Computed values

We ran SevenNet-0 (machine-learned potential) on MgHgIn$_2$F$_{10}$ (P$\bar{1}$) and found that its formation energy is -2.4 eV/atom. We ran rSCAN on BaMnSi (P4/nmm) (remark: doubtful: it includes the strain energy of another functional's geometry) and found that its formation energy is -0.4 eV/atom.